Calculated properties

formula & symmetry & method & magnetization M [Bohr magnetons per atom] \\
\hline
La$_{12}$Co$_6$Te & Im$\bar{3}$, #204 & r²SCAN & 0.03 \\
Ti$_2$Nb$_{10}$InSn$_3$ & Pmmm, #47 & r²SCAN & 0.00 \\
LiCo2Ge & Fm-3m & r²SCAN & 0.00 \\
NH$_4$Gd(C$_2$O$_4$)$_2$·H$_2$O & P2/c, #13 & r2SCAN+rVV10 & 0.33 \\
V$_5$Ru$_6$Pd & Immm, #71 & r²SCAN & 0.13 \\
C$_7$H$_3$NO$_6$U & P2$_1$/c, #14 & r2SCAN+rVV10 & 0.00 \\
Hf$_2$Co$_2$Ni$_5$ & C2/m, #12 & r²SCAN & 0.00 \\
La$_6$TaO$_{12}$ & R$\bar{3}$, #148 & r²SCAN & 0.05 \\
CrPu(BO$_3$)$_2$ & R$\bar{3}$, #148 & r2SCAN+U & 0.80 \\
MnPd$_5$Au$_2$ & I4/mmm, #139 & r²SCAN & 0.00 \\
YMn₄Ge₆ & I-42m & r²SCAN & 0.00 \\
Ti3MnPd12 & P4/mmm & r²SCAN & 0.28 \\
Ti$_4$BiSb & Cmmm, #65 & r²SCAN & 0.27 \\
TiAgIn & Cmcm, #63 & r²SCAN & 0.00 \\
Na$_2$FeIO$_6$ & P2$_1$/c, #14 & r²SCAN & 0.00 \\
Mn$_2$FeIr & I4/mmm, #139 & r²SCAN & 0.00 \\
KCrSeS & R3m & r²SCAN & 0.75 \\
FeZn2 & Cmcm & r²SCAN & 0.85 \\
LiCr2(PO4)3 & Cc & r2SCAN+U & 0.22 \\
Zr4Fe7Si6 & Im-3m & r²SCAN & 0.00 \\
Nb$_6$SI$_9$ & P$\bar{1}$, #2 & r2SCAN+rVV10 & 0.00 \\
BaPb$_2$MnBr$_8$ & P2/m, #10 & r2SCAN+U+rVV10 & 0.00 \\
CoPtZn$_6$ & Fmmm, #69 & r²SCAN & 0.00 \\
HfMnAl & Imma, #74 & r²SCAN & 0.00 \\
Hf$_3$Zr$_3$FeAl$_2$ & P$\bar{6}$2m, #189 & r²SCAN & 0.00 \\
Mn$_2$TaTe$_3$ & P2$_1$/m, #11 & r2SCAN+rVV10 & 0.00 \\
MgMnO(AsO$_4$) & P2$_1$2$_1$2$_1$, #19 & r2SCAN+U & 0.50 \\
Sr$_2$TaMoO$_6$ & Fm$\bar{3}$m, #225 & r2SCAN+U & 0.00 \\
Cs2AgYbBr6 & Fm-3m & r2SCAN+rVV10 & 0.00 \\
PuWN3 & R3c & r²SCAN & 1.00 \\
Cr$_2$MnSnN & P4/mmm, #123 & r²SCAN & 0.00 \\
Tl$_2$CuMnS$_4$ & Fddd, #70 & r²SCAN & 0.00 \\